crystal, space group, case, functional, remark, result
hydrogen interstitial in low-density a-InGaZnO₄ with a density of 5.24 g cm⁻³, -, "EF at CBM, ½H₂ as reference state, 168-atom structure no. 8", DFT (r2SCAN), "a learned potential made the glass; the activation energy is too high, to judge by measurements", "formation plus migration energy for long-range diffusion, from the lowest-energy site, charge state +1 0.32 eV"
O interstitial solute at the 22° (10 9̄ 1̄ 7)/(5 1̄1 6 7) asymmetric GB in hcp-Ru, -, "site at rank 129 of 136 in descending stability according to a machine-learned interatomic potential, solute atoms per area 0.84 nm⁻²", LAK + Landauer transport, the same calculation in r2SCAN missed its lab check on pure metals' clean boundaries; the solute changed the boundary's structure, segregation-induced change in GB specific resistance 0.063 fΩ m²; area-specific resistance 0.727 fΩ m²; ⟨R⟩ for electrons impinging from the (10 9̄ 1̄ 7) grain 53.1 %; ⟨R⟩ for electrons impinging from the (5 1̄1 6 7) grain 54.2 %; conductance per area from the Landauer formula 0.7378 ×10¹⁵ S/m²
zincblende SiGe, -, "Cᵢ, ordered alloy, total magnetic moment 1 μB for q = +1 and 0 μB for q = 0", HISS, "such barriers missed their lab check, and real ones can be far lower", "classical barrier to electron trapping by the defect in charge state +1, from configuration-coordinate curves 0.97 eV; Marcus barrier height for electron trapping at the defect with charge +1 1.04 eV; hole capture barrier Eb (classical, CCD, initial charge state q = 0) 0.23 eV; Marcus activation energy for hole capture by the defect in charge state 0 0.17 eV"
hexagonal La₂O₃, -, "Zr_La, spin magnetic moments of 1 and 0 μB in charge states 0 and -1, respectively", HISS, "such barriers missed their lab check, and real ones can be far lower", "classical barrier to electron trapping by the defect in charge state 0, from configuration-coordinate curves 0.04 eV; Marcus barrier height for electron trapping at the defect with charge 0 0.05 eV"
CuAl₂, "I4/mcm, #140", "free-standing 0.99 nm thick (110) film, atomic layers: 9, termination: Al on both faces, as-cut spacing to next Al layer: 1.35 Å, adsorbate: ordered H on top face, coverage: 4.9 atoms/nm², temperature: 300 K, transport direction: [001], projection: atomic spheres", DFT (r2SCAN), -, fraction of the ballistic conductance carried by the adsorbed H atoms 0.6 %; relative contribution of atomic layer 1 from the top (aluminum) to the ballistic conductance 8.0 %; relative contribution of atomic layer 2 from the top (aluminum) to the ballistic conductance 4.5 %; relative contribution of atomic layer 3 from the top (copper) to the ballistic conductance 23.9 %; relative contribution of atomic layer 4 from the top (aluminum) to the ballistic conductance 5.2 %; relative contribution of atomic layer 5 from the top (aluminum) to the ballistic conductance 9.3 %
amorphous SiO2 with 4.1 OH per nm², -, "band of the scissor of CH2 bonded to C and Si (one mode per cell) at the reacting site after the step O-H* + Si(nPr)(OMe)3 → O-Si(nPr)(OMe)2* + MeOH, 1.5 nm² cell", DFT-PBEsol, "such values missed their lab check in r2SCAN+rVV10; one small patch, and a learned potential made the glass; the product may have lower forms", ν̃_harm 1366 cm⁻¹
one substitutional arsenic atom on the molybdenum sublattice 4.6 Å beneath the Mo/Si-terminated (110) facet of tetragonal-phase MoSi₂, -, -, r2SCAN+rVV10 on rescaled rev-vdW-DF2 geometries, the same calculation in rev-vdW-DF2 missed its lab check on pure metals, "substitution energy of As for Mo (As referenced to gas-phase AsH₃ minus 3/2 H₂, Mo to solid Mo) 5.08 eV"
"H atom transfer from adsorbed HCO to the Si-terminated TaSi₂(101̄2) surface, leaving CO*", -, -, r2SCAN+rVV10//rev-vdW-DF2, the same calculation in rev-vdW-DF2 missed its lab check; the surface itself rearranges, Ea from the adsorbed reactant 0.92 eV
reaction IrCl* → Ir* + Cl* on Ir(111) precovered with 7.8 CO per nm², -, supercell area of 1.03 nm², rev-vdW-DF2, "the layer rearranges into a higher form than its reference, and a lower one may exist", "iridium-chlorine distance in the activated complex (bond being broken) 3.16 Å; imaginary frequency of the transition state (magnitude, rigid slab) 72 cm⁻¹; q_ads(TS), net Bader charge -0.30 e; ZPE correction to the forward barrier -0.01 eV"
4H-SiC, "P6₃mc, #186", "Oᵢ, 4H polytype, charge -2, C3v symmetry, atom: the defect's O, with 4 Si as neighbours", DFT (r2SCAN), further local modes may be missing, on-site force constant along the stiffest axis (all other atoms fixed) 26.3 eV/Å²; self-force constant along the middle principal axis with the rest of the lattice frozen 23.0 eV/Å²; on-site force constant along the softest direction (all other atoms fixed) 22.8 eV/Å²
the gas-phase dissociation SiH2BrI⁺ → SiH2I⁺ + Br, -, -, ωB97M-V//ωB97X-D3(BJ), not checked against measurements, dissociation energy at 0 K 1.76 eV
hydroxylated monoclinic HfO₂(001) slab carrying 7.6 bridging OH groups per square nanometer, -, "band of the Hf-Cl stretch of Cl bonded to two Hf (mixed with the skeletal bend at Hf bonded to Cl and six O; one mode per cell) at the reacting site after the step O-H* + HfCl4 → O-HfCl3* + HCl, 1.1 nm² surface cell", DFT-PBEsol, "not checked against measurements; the product may have lower forms; less sure, as it couples to atoms that were held", infrared band strength per cell for out-of-plane polarisation 0.0 km/mol
cyclo[CH(CH2CH3)CH2CH2CH2CH2] adsorbed on Al/Ni-terminated NiAl(110), -, -, detailed balance with unit sticking on optB88-vdW//rev-vdW-DF2, the same calculation in rev-vdW-DF2 missed its lab check on binding energies, log10 k_des(200 °C) in s⁻¹ 9.7; log10 k_des(300 °C) in s⁻¹ 10.9; log10 k_des(400 °C) in s⁻¹ 11.6
CaAg₂, "Imma, #74", "r²SCAN geometry, a < b < c setting", HSE06 + Boltzmann transport with a constant mean free path, the same calculation in r2SCAN missed its lab check, "ordinary low-field Hall coefficient RH for B ∥ a at 295 K (negative for electrons) -6.92 ×10⁻¹⁰ m³/C; ordinary Hall coefficient R0 at 295 K in a weak field parallel to b (negative for electron-like carriers) -2.11 ×10⁻¹⁰ m³/C; ordinary Hall resistivity per unit field ρH/B at 295 K for weak B along c (negative for electron-like conduction) -2.97 ×10⁻¹⁰ m³/C; ordinary Hall effect (OHE) coefficient averaged over orientations at 295 K (weak field, negative for electrons) -4.00 ×10⁻¹⁰ m³/C"
RuO* → Ru* + O* on Al-terminated RuAl(100), -, -, harmonic transition-state theory on RPBE//rev-vdW-DF2, the program warned about an electronic state, "base-10 logarithm of the forward reaction rate constant in s⁻¹ at 200 °C 7.5; base-10 logarithm of the forward reaction rate constant in s⁻¹ at 300 °C 8.5; base-10 logarithm of the forward reaction rate constant in s⁻¹ at 400 °C 9.2; 300 °C reverse rate constant per site at unit coverages, log10(k/s⁻¹) 3.1"
c-Si, -, "In_Si-V_Si, Q = -1, S = 1, symmetry ≈ D3d", r2SCAN on HSE06 geometries, -, total net spin on indium atoms -0.02 electrons; total net spin on silicon atoms 2.02 electrons
"TiO₂ (anatase, 8 f.u.) with Ta on 1 of the Ti sites and N on 1 of the O sites", -, "lowest-energy configuration found, relaxed to zero stress, space group Cm", r2SCAN+rVV10, not checked against measurements, average bond length at the Ti sites 1.951 Å; ECN of Ti 5.9; average bond length at the Ta sites 1.984 Å; ECN of Ta 5.9
Hf-doped anatase TiO₂ (1 Hf replacing Ti per 16 f.u.), -, "stress-free, space group P-4m2, the ideal anatase cell's axes a ≤ b, single domain at 0 K and fixed strain", r2SCAN+rVV10 with PBEsol's Born charges and ε∞, this method missed its lab check, avg. static dielectric constant κ 50.1; zero-frequency relative permittivity along a 61.9; static dielectric tensor component εbb 61.9; total (ionic + electronic) dielectric constant in the c direction 26.4
wurtzite Al₀.₆₇Sc₀.₃₃N with Be on 18.8% of the cation sites and compensating vacancies on 6.25% of the N sites, -, "fully relaxed, single Al₂₃Sc₁₆Be₉N₄₅ SQS", hybrid DFT (HSE06), the same calculation in r2SCAN+rVV10 missed its lab check, "ε∞ (E ⊥ c) 4.71; ε∞,∥ 4.93"
clean rutile TiO₂(110) surface after O → 2 F exchange at 2.6 O sites per nm², -, "removal of one surface atom as TiF4(g), 1.15 nm² supercell", HSE06//r2SCAN+rVV10, not checked against measurements; an upper bound; sensitive to the slab's thickness, "E_rem, lowest value among the sites found, any ligands sourced from the surface 3.93 eV"
the aqueous cleavage of the Si-N bond of SiF3-N(SiH3)2 (a cluster model of silicon nitride) by water (helped by NH3), -, "3 further explicit waters, etchant at 1 mol/L, associative path", LC-ωPBE-D3(BJ)/SMD//B3LYP-D4, this method missed its lab check, G(product complex) − G(separated reactants) at 25 °C -65.4 kJ mol⁻¹
gas-phase insertion TS for SiBr₄ + SiCl₂ → SiBr₃SiBrCl₂, -, singlet-state reaction, ωB97X-D3(BJ), -, breaking Si–Br bond length 2.29 Å; Mayer bond order of the breaking Si–Br bond 0.95; Si–Si distance of the bond being formed 2.61 Å; forming-bond Si-Si bond order (Mayer) 0.55; length of the forming Si–Br bond 2.67 Å; Mayer bond order of the forming Si-Br bond 0.44
otherwise H-covered Al0.25Ga0.75N(0001), -, "reaction NH3(g) + CH3* → NH2* + CH4(g) (exchange with a surface group; the molecule's H atom bonds to the surface group's C atom, and the rest of the molecule stays on the surface) at a surface Ga atom, H on three top atoms in four, a neighbouring Ga bears H, 1.04 nm² cell", RPBE//r2SCAN+rVV10, not checked against measurements; one random arrangement of the alloy, "E_ads before reaction (negative = bound) -1.25 eV; reaction energy with both reactants and products at infinite separation -0.64 eV; reaction energy from separated reactants to adsorbed products, before desorption -0.02 eV"
gas-phase reaction GaH2(NHMe) → GaH + MeNH2, -, -, transition-state theory on PBE0-D3(BJ), not checked against measurements, "common logarithm of the unimolecular rate coefficient in the high-pressure limit (s⁻¹), 200 °C -14.1; common logarithm of the unimolecular rate coefficient in the high-pressure limit (s⁻¹), 300 °C -9.3; common logarithm of the unimolecular rate coefficient in the high-pressure limit (s⁻¹), 400 °C -5.9"
"(111)-oriented CoSi₂ with a bare surface ending in the atomic planes Si, Co, Si", -, "Sn atom (bonded to 4 N, and to Co and Si of the surface) of intact adsorbed Sn(NMe2)4, θ = 0.91 nm⁻²", PBEsol ΔSCF on r2SCAN+rVV10 geometries, "not checked against measurements; partly dissociated, with a bond stretched by over 18%; at best metastable, as a reacted form is lower", "core-level Sn 3d5/2 binding-energy shift (relative to Sn bonded to 4 N in gaseous Sn(NMe2)4, after adding the adsorbate-free surface's work function) -0.16 eV"
chlorine-covered germanium (111) surface, -, "reaction H(g) + Cl* → HCl(g) (abstraction by a radical) at a surface Ge atom, 1.25 nm² supercell", HSE06-D3(BJ)//r2SCAN+rVV10 with a ωB97M-V cluster correction, r2SCAN+rVV10 missed its lab check on barriers, "energy barrier measured from the adsorbed state 0.22 eV; ETS relative to separated reactants 0.24 eV; Ea,rev (from adsorbed products) 1.33 eV; Ea,overall incl. desorption (largest energy increase from any state to a later one) 0.24 eV"
"V_Si near the 4H-SiC/SiO₂ interface, SiO₂ on both polar faces", -, "C-coordinated site (CN = 4) in 4H-SiC, d = 6.4 Å from interface 2, (0001̄) C face in contact with SiO₂", hybrid DFT (HSE06), one site in one model; shallow levels aren't counted; the defect moves or rebonds away from this site, lowest-formation-energy charge state with the Fermi level at the valence band edge of 4H-SiC 2 e; stable charge q for a Fermi energy at the 4H-SiC conduction-band edge -3 e
zircon-type HfSiO₄, -, Moᵢ, DFT (r2SCAN), -, Bader charge on Mo for defect charge state q = -2 0.11 e; Bader charge on Mo for defect charge state q = -4 -0.24 e
perovskite (BaTiO₃)_8 containing 7 substitutional Zr at Ti positions, -, "one special quasirandom structure, stress-free, space group P1, pseudo-cubic axes ordered a ≤ b ≤ c", DFT-PBEsol, not checked against measurements; functionals disagree on whether it's polar; includes local shifts around the defects, mean polar off-centring of titanium along the a axis 0.040 Å; mean polar displacement Δ_Ti along b 0.045 Å; avg. Ti polar shift ∥ c 0.043 Å
Rh5Ga2As, Pbam, "r2SCAN structure, axes c < a < b", r2SCAN + SOC + Boltzmann transport with a constant mean free path, not checked against measurements, "orbital magnetoresistance with the field perpendicular to the current (three-axis average, field × mean free path = 100 T nm) 2.6 %; orbital magnetoresistance with the field perpendicular to the current (three-axis average, field × mean free path = 1000 T nm) 72 %; longitudinal orbital MR (three-axis average, field × mean free path = 100 T nm) 0.94 %; longitudinal orbital MR (three-axis average, field × mean free path = 1000 T nm) 19 %"
non-crystalline In–Ga–Zn oxide with [In]:[Ga]:[Zn] = 1:1:4, -, "Zn atom (bonded to 4 O at 1.91 to 2.02 Å), no defects, quench #1", r2SCAN with semicore states, such values missed their lab check; a learned potential made the glass, ⁶⁷Zn quadrupolar coupling constant C_Q 14.7 MHz
2H-WS2 (P63/mmc) with P on 6.25% of the S sites (2.3×10²¹ cm⁻³), -, "bulk layered crystal, periodic array of neutral dopants, at the undoped r2SCAN+rVV10 lattice, no spin-orbit coupling", r2SCAN on r2SCAN+rVV10 geometries, the same calculation in HSE06 missed its lab check, "c-axis optical mass m*_opt (undoped host, rigid bands, same hole concentration) 1.12 mₑ; optical effective mass perpendicular to the c axis of the undoped host in the rigid-band approximation at the same hole concentration 0.761 mₑ"